Simulation summary

optB88-vdW//rev-vdW-DF2 gives cyclo[CCCH2CHCCHCHCH]* + O* → cyclo[CCCHCHCCHCHCH]* + OH* on Rh(100) (remark: the same calculation in rev-vdW-DF2 missed its lab check) an activation barrier with respect to the separately adsorbed reactants of 1.17 eV. rev-vdW-DF2 predicts that cyclo[CCHCHCHCHCH]* + O* → cyclo[CCCHCHCHCH]* + OH* on Ir(100) (remark: this method missed its lab check; the barrier may be too low, as DFT didn't follow the whole path) has an activation barrier with respect to the separately adsorbed reactants of 0.79 eV. optB88-vdW//rev-vdW-DF2 gives the reaction CuCl* + H* → Cu* + HCl* on Al/Cu-terminated η2-CuAl(001) (axes b < c < a) (remark: the same calculation in rev-vdW-DF2 missed its lab check; only an estimate, as no saddle converged) an activation barrier with respect to the separately adsorbed reactants of 2.01 eV. optB88-vdW//rev-vdW-DF2 gives Pt(CH2CHCH2)2* + O* → Pt(CH2CHCH2)(CH2CHCH)* + OH* on Pt(111) (remark: the same calculation in rev-vdW-DF2 missed its lab check) an activation barrier with respect to the separately adsorbed reactants of 1.33 eV. RPBE//rev-vdW-DF2 predicts that the reaction HfCp2(NH)* + H* → HfCp(NH)* + CpH* on Hf/N-terminated HfN(100) (remark: an adsorbate's ring lies on the surface, and has nearly left its metal; the saddle is only one stage's, and another may be higher; the barrier may be far too high, as the path may not begin at the reactant's lowest pose; DFT didn't follow the whole path) has an activation barrier with respect to the separately adsorbed reactants of 1.85 eV. RPBE//rev-vdW-DF2 predicts that the surface reaction MoOCl3(ads) + Zn(ads) → MoOCl2(ads) + ZnCl(ads) on Mo(110) bearing 14.3 preadsorbed Zn per nm² (A = 1.12 nm²) (remark: a lower minimum lies just before the saddle) has an activation barrier with respect to the separately adsorbed reactants of 0.10 eV. optB88-vdW//rev-vdW-DF2 gives Ni(TMEDA)Cl2* + AlCl3* → Ni(TMEDA)Cl* + AlCl4* on Al-terminated Ni2Al3(10-11) (tmeda: tetramethylethylenediamine) (remark: the same calculation in rev-vdW-DF2 missed its lab check; the path may rise further; a much lower path may exist; only an estimate, as no saddle converged) an activation barrier with respect to the separately adsorbed reactants of 1.62 eV. RPBE//rev-vdW-DF2 predicts that the step Ru(OH)* + H* → Ru* + H2O* on the Al/Ru-terminated RuAl(110) surface (remark: the saddle is only one stage's, and another may be higher; DFT didn't follow the whole path) has an activation barrier with respect to the separately adsorbed reactants of 1.49 eV. r2SCAN+rVV10//rev-vdW-DF2 gives the reaction Mo(Cp)* + H* → Mo* + CpH* on Mo/N-terminated β-Mo2N(001) (remark: the same calculation in rev-vdW-DF2 missed its lab check; a lower minimum lies just before the saddle; only an estimate, as no saddle converged) an activation barrier with respect to the separately adsorbed reactants of 1.74 eV. RPBE//rev-vdW-DF2 gives the reaction Ru(acac)2(CO)2* + O* → Ru(acac)(CO)2* + CH3C(O)2CHC(CH3)O* on Ru(10-15) (acac: acetylacetonate) (remark: the barrier may be far too high, as the path may not begin at the reactant's lowest pose; DFT didn't follow the whole path) an activation barrier with respect to the separately adsorbed reactants of 2.36 eV. RPBE//rev-vdW-DF2 predicts that the elementary step NbCl5(ads) + Si(ads) → NbCl4(ads) + SiCl(ads) on Si-terminated NbSi2(10-12) at a precoverage of 13.7 Si nm⁻² (A = 1.53 nm²) (remark: a ligand has nearly left the adsorbed molecule; the surface itself rearranges; the layer has a lower arrangement that the search missed) has an activation barrier with respect to the separately adsorbed reactants of 0.80 eV. rev-vdW-DF2 gives Ti(CH3)Cl3(a) + Al(a) → Ti(CH3)Cl2(a) + AlCl(a) on Al3Ti(110) (Al-terminated) (remark: this method missed its lab check) an activation barrier with respect to the separately adsorbed reactants of 0.71 eV. optB88-vdW//rev-vdW-DF2 gives the reaction AlCl2* + CuI* → AlCl2I* + Cu* on Al/Cu-terminated θ-CuAl2(101) (remark: the same calculation in rev-vdW-DF2 missed its lab check; the saddle is only one stage's, and another may be higher; DFT didn't follow the whole path) an activation barrier with respect to the separately adsorbed reactants of 0.12 eV. optB88-vdW//rev-vdW-DF2 gives the reaction WO2Cl2* + Si* → WO2Cl* + SiCl* on Si-terminated tetragonal WSi2(112) precovered with 12.9 O per nm² (A = 1.24 nm²) (remark: the same calculation in rev-vdW-DF2 missed its lab check on clean surfaces' barriers; the surface itself rearranges; an adsorbed state may be short-lived; it may split as it lands; the layer rearranges into a higher form than its reference, and a lower one may exist; the barrier may be far too high, as the path may not begin at the reactant's lowest pose; may include a further rebuilding of the surface; only an estimate, as no saddle converged) an activation barrier with respect to the separately adsorbed reactants of 4.01 eV. rev-vdW-DF2 gives the reaction Si2H6* + F* → SiH3SiH2* + HF* on Ru/Si-terminated CsCl-type RuSi(110) precovered with 12.3 F per nm² (A = 0.97 nm²) (remark: this method missed its lab check on clean surfaces' barriers; the surface itself rearranges; the layer rearranges into a lower form than its reference; an adsorbed state may be short-lived; it may split as it lands; the layer has a lower arrangement that the search missed; may include a further rebuilding of the surface; only an estimate, as no saddle converged) an activation barrier with respect to the separately adsorbed reactants of 1.16 eV. rev-vdW-DF2 gives the reaction HfCp2Cl2* + SiCl3* → HfCp2Cl* + SiCl4* on Si-terminated HfSi(210) (axes b < c < a) (remark: this method missed its lab check; only an estimate, as no saddle converged; further bonds break past the saddle; the top lies below the separated reactants or products) an activation barrier with respect to the separately adsorbed reactants of 1.41 eV. rev-vdW-DF2 predicts that the reaction CH3C(CH2)(CH3)NH2* + O* → CH3C(CH)(CH3)NH2* + OH* on W(110) (remark: this method missed its lab check) has an activation barrier with respect to the separately adsorbed reactants of 1.32 eV. RPBE//rev-vdW-DF2 gives the surface step SiH4* + I* → SiH3* + HI* on the Si-terminated TaSi2(10-12) surface carrying 6.5 preadsorbed I per nm² (A = 1.53 nm²) (remark: the surface itself rearranges; an adsorbed state may be short-lived; the barrier may be far too high, as the path may not begin at the reactant's lowest pose; the search may have missed a lower arrangement of the layer) an activation barrier with respect to the separately adsorbed reactants of 1.79 eV. r2SCAN+rVV10//rev-vdW-DF2 predicts that the reaction Zr(N(CH3)2)4* + H* → Zr(N(CH3)2)3* + HN(CH3)2* on Al-terminated D023-ZrAl3(110) (remark: the same calculation in rev-vdW-DF2 missed its lab check) has an activation barrier with respect to the separately adsorbed reactants of 1.30 eV. r2SCAN+rVV10//rev-vdW-DF2 predicts that the surface reaction SiI* + H* → HI* + Si* on the Co/Si-terminated CoSi2(110) surface (remark: the same calculation in rev-vdW-DF2 missed its lab check; only an estimate, as no saddle converged) has an activation barrier with respect to the separately adsorbed reactants of 2.04 eV. optB88-vdW//rev-vdW-DF2 predicts that the reaction TiF4* + SiI3* → TiF3* + SiFI3* on Si-terminated C49-TiSi2(021) (axes a < c < b) (remark: the same calculation in rev-vdW-DF2 missed its lab check; the surface itself rearranges; an adsorbate has partly split; further bonds break past the saddle) has an activation barrier with respect to the separately adsorbed reactants of 0.49 eV. RPBE//rev-vdW-DF2 predicts that Si3H8* + I* → SiH3SiH2SiH2* + HI* over the Mo/Si-terminated (110) face of tetragonal MoSi2 (remark: an adsorbate has partly split) has an activation barrier with respect to the separately adsorbed reactants of 1.20 eV. optB88-vdW//rev-vdW-DF2 gives the reaction Ni(CH2CHCH2)2* + H* → Ni(CH2CHCH2)* + CH3CHCH2* on Ni-terminated δ-Ni2Si(100) (axes b < a < c) (remark: the same calculation in rev-vdW-DF2 missed its lab check; the barrier may be far too high, as the path may not begin at the reactant's lowest pose) an activation barrier with respect to the separately adsorbed reactants of 0.78 eV. optB88-vdW//rev-vdW-DF2 gives the reaction TiCpCl3* + H* → TiCpCl2* + HCl* on N/Ti-terminated TiN(100) (remark: the same calculation in rev-vdW-DF2 missed its lab check; an adsorbed state has a lower form, perhaps behind a barrier; only an estimate, as no saddle converged; a reactant or product has no intact minimum) an activation barrier with respect to the separately adsorbed reactants of 0.76 eV.